First-principles data

[G0W0@r²SCAN (with r²SCAN's spin-orbit coupling added)] Ba2WO5 [Pnma]: minimum vertical band gap from one-shot GW with spin-orbit coupling = 4.72 eV, theoretical minimum direct gap minus fundamental gap from G0W0 with spin-orbit coupling = 0.04 eV
[G0W0@r²SCAN (with r²SCAN's spin-orbit coupling added)] pyrochlore yttrium pyrogermanate: minimum vertical band gap from one-shot GW with spin-orbit coupling = 5.99 eV, theoretical minimum direct gap minus fundamental gap from G0W0 with spin-orbit coupling = 0.15 eV
[G0W0@r²SCAN (with r²SCAN's spin-orbit coupling added)] Pb3TiO6 [Cmc21]: minimum vertical band gap from one-shot GW with spin-orbit coupling = 2.38 eV, theoretical minimum direct gap minus fundamental gap from G0W0 with spin-orbit coupling = 0.18 eV
[G0W0@r²SCAN (with r²SCAN's spin-orbit coupling added)] KAg2SbS4 [I-42m]: minimum vertical band gap from one-shot GW with spin-orbit coupling = 2.31 eV, theoretical minimum direct gap minus fundamental gap from G0W0 with spin-orbit coupling = 0.94 eV
[G0W0@r²SCAN (with r²SCAN's spin-orbit coupling added)] monoclinic Ga₂InAs₃ [Cc]: minimum vertical band gap from one-shot GW with spin-orbit coupling = 0.92 eV, theoretical minimum direct gap minus fundamental gap from G0W0 with spin-orbit coupling = 0.00 eV
[G0W0@r²SCAN (with r²SCAN's spin-orbit coupling added)] triclinic MoBiO₄ [P1̄]: minimum vertical band gap from one-shot GW with spin-orbit coupling = 2.44 eV, theoretical minimum direct gap minus fundamental gap from G0W0 with spin-orbit coupling = 0.11 eV
[G0W0@r²SCAN (with r²SCAN's spin-orbit coupling added)] monoclinic La₄N₂Se₃ [C2/c]: minimum vertical band gap from one-shot GW with spin-orbit coupling = 2.58 eV, theoretical minimum direct gap minus fundamental gap from G0W0 with spin-orbit coupling = 0.03 eV
[G0W0@r²SCAN (with r²SCAN's spin-orbit coupling added)] TiSn4O10 [P-1]: minimum vertical band gap from one-shot GW with spin-orbit coupling = 4.02 eV, theoretical minimum direct gap minus fundamental gap from G0W0 with spin-orbit coupling = 0.00 eV
[G0W0@r²SCAN (with r²SCAN's spin-orbit coupling added)] FeSi-type ruthenium monosilicide [P2₁3]: minimum vertical band gap from one-shot GW with spin-orbit coupling = 0.48 eV, theoretical minimum direct gap minus fundamental gap from G0W0 with spin-orbit coupling = 0.11 eV
[G0W0@r²SCAN (with r²SCAN's spin-orbit coupling added)] tetragonal BiOS [I4/mmm]: minimum vertical band gap from one-shot GW with spin-orbit coupling = 1.55 eV, theoretical minimum direct gap minus fundamental gap from G0W0 with spin-orbit coupling = 0.52 eV
[G0W0@r²SCAN (with r²SCAN's spin-orbit coupling added)] defect chalcopyrite cadmium indium telluride: minimum vertical band gap from one-shot GW with spin-orbit coupling = 1.60 eV, theoretical minimum direct gap minus fundamental gap from G0W0 with spin-orbit coupling = 0.00 eV
[G0W0@r²SCAN (with r²SCAN's spin-orbit coupling added)] tetragonal Pb₂IBrF₂ [P4mm]: minimum vertical band gap from one-shot GW with spin-orbit coupling = 3.42 eV, theoretical minimum direct gap minus fundamental gap from G0W0 with spin-orbit coupling = 0.02 eV
[G0W0@r²SCAN (with r²SCAN's spin-orbit coupling added)] rhombohedral HfMgBi₂O₆ [R3]: minimum vertical band gap from one-shot GW with spin-orbit coupling = 4.20 eV, theoretical minimum direct gap minus fundamental gap from G0W0 with spin-orbit coupling = 0.14 eV
[G0W0@r²SCAN (with r²SCAN's spin-orbit coupling added)] monoclinic HgAg₂I₂ [C2/m]: minimum vertical band gap from one-shot GW with spin-orbit coupling = 1.81 eV, theoretical minimum direct gap minus fundamental gap from G0W0 with spin-orbit coupling = 0.12 eV
[G0W0@r²SCAN (with r²SCAN's spin-orbit coupling added)] monoclinic K₂TeBr₂Cl₄ [P2₁/c]: minimum vertical band gap from one-shot GW with spin-orbit coupling = 4.11 eV, theoretical minimum direct gap minus fundamental gap from G0W0 with spin-orbit coupling = 0.18 eV
[G0W0@r²SCAN (with r²SCAN's spin-orbit coupling added)] trigonal GaGeO₃ [P3̄1m]: minimum vertical band gap from one-shot GW with spin-orbit coupling = 4.83 eV, theoretical minimum direct gap minus fundamental gap from G0W0 with spin-orbit coupling = 0.07 eV
[G0W0@r²SCAN (with r²SCAN's spin-orbit coupling added)] trigonal Sc₂YN₃ [P3̄m1]: minimum vertical band gap from one-shot GW with spin-orbit coupling = 1.86 eV, theoretical minimum direct gap minus fundamental gap from G0W0 with spin-orbit coupling = 0.81 eV
[G0W0@r²SCAN (with r²SCAN's spin-orbit coupling added)] tetragonal Sr₂PoO [P4/nmm]: minimum vertical band gap from one-shot GW with spin-orbit coupling = 2.78 eV, theoretical minimum direct gap minus fundamental gap from G0W0 with spin-orbit coupling = 0.03 eV
[G0W0@r²SCAN (with r²SCAN's spin-orbit coupling added)] monoclinic Zn₂Cd₂TeSe₃ [C2]: minimum vertical band gap from one-shot GW with spin-orbit coupling = 1.84 eV, theoretical minimum direct gap minus fundamental gap from G0W0 with spin-orbit coupling = 0.00 eV
[G0W0@r²SCAN (with r²SCAN's spin-orbit coupling added)] monoclinic strontium magnesium tungstate [P2₁/c]: minimum vertical band gap from one-shot GW with spin-orbit coupling = 5.09 eV, theoretical minimum direct gap minus fundamental gap from G0W0 with spin-orbit coupling = 0.00 eV
[G0W0@r²SCAN (with r²SCAN's spin-orbit coupling added)] AsTeSe [C2/m]: minimum vertical band gap from one-shot GW with spin-orbit coupling = 0.54 eV, theoretical minimum direct gap minus fundamental gap from G0W0 with spin-orbit coupling = 0.00 eV
[G0W0@r²SCAN (with r²SCAN's spin-orbit coupling added)] SrZnAsF [P4/nmm]: minimum vertical band gap from one-shot GW with spin-orbit coupling = 1.76 eV, theoretical minimum direct gap minus fundamental gap from G0W0 with spin-orbit coupling = 0.00 eV
[G0W0@r²SCAN] trigonal lithium fluorosilicate [P321]: minimum vertical band gap from one-shot GW with spin-orbit coupling = 14.45 eV, theoretical minimum direct gap minus fundamental gap from G0W0 with spin-orbit coupling = 0.00 eV
[G0W0@r²SCAN (with r²SCAN's spin-orbit coupling added)] CdRe2O8 [P-3m1]: minimum vertical band gap from one-shot GW with spin-orbit coupling = 7.08 eV, theoretical minimum direct gap minus fundamental gap from G0W0 with spin-orbit coupling = 0.06 eV
[G0W0@r²SCAN] orthorhombic Ca₄N₂S [Pnma]: minimum vertical band gap from one-shot GW with spin-orbit coupling = 3.17 eV, theoretical minimum direct gap minus fundamental gap from G0W0 with spin-orbit coupling = 0.00 eV
[G0W0@r²SCAN (with r²SCAN's spin-orbit coupling added)] monoclinic WSn₃O₆ [C2/c]: minimum vertical band gap from one-shot GW with spin-orbit coupling = 3.19 eV, theoretical minimum direct gap minus fundamental gap from G0W0 with spin-orbit coupling = 0.00 eV
[G0W0@r²SCAN (with r²SCAN's spin-orbit coupling added)] olivine-type lithium zinc iodide: minimum vertical band gap from one-shot GW with spin-orbit coupling = 4.97 eV, theoretical minimum direct gap minus fundamental gap from G0W0 with spin-orbit coupling = 0.00 eV
[G0W0@r²SCAN (with r²SCAN's spin-orbit coupling added)] orthorhombic GaCdSbS [Pca2₁]: minimum vertical band gap from one-shot GW with spin-orbit coupling = 1.34 eV, theoretical minimum direct gap minus fundamental gap from G0W0 with spin-orbit coupling = 0.00 eV
[G0W0@r²SCAN (with r²SCAN's spin-orbit coupling added)] monoclinic sodium hafnate [C2/m]: minimum vertical band gap from one-shot GW with spin-orbit coupling = 7.32 eV, theoretical minimum direct gap minus fundamental gap from G0W0 with spin-orbit coupling = 0.00 eV
[G0W0@r²SCAN (with r²SCAN's spin-orbit coupling added)] monoclinic CdMg₂S₃ [Cc]: minimum vertical band gap from one-shot GW with spin-orbit coupling = 4.30 eV, theoretical minimum direct gap minus fundamental gap from G0W0 with spin-orbit coupling = 0.00 eV
[G0W0@r²SCAN (with r²SCAN's spin-orbit coupling added)] tetragonal ordered Cd₀.₂₅Zn₀.₇₅Se [I4̄2m]: minimum vertical band gap from one-shot GW with spin-orbit coupling = 2.29 eV, theoretical minimum direct gap minus fundamental gap from G0W0 with spin-orbit coupling = 0.00 eV
[G0W0@r²SCAN (with r²SCAN's spin-orbit coupling added)] triclinic WSrN₃ [P1]: minimum vertical band gap from one-shot GW with spin-orbit coupling = 2.26 eV, theoretical minimum direct gap minus fundamental gap from G0W0 with spin-orbit coupling = 0.28 eV